When OsHBrCl5 [Cm] is calculated with DFT (LDA) (remark: doubtful), the energy of mixing from OsHBr6 and OsHCl6 in the C2/m structure is 11.49 meV/atom.